Computed values

optB88-vdW//rev-vdW-DF2 run on flake-C13 adsorbed on Ru(10-15), flake-C13: three fused rings of six bare carbon atoms, around one that they share (remark: the same calculation in rev-vdW-DF2 missed its lab check) finished: formation energy (against CH4(g) and H2(g)) = 18.73 eV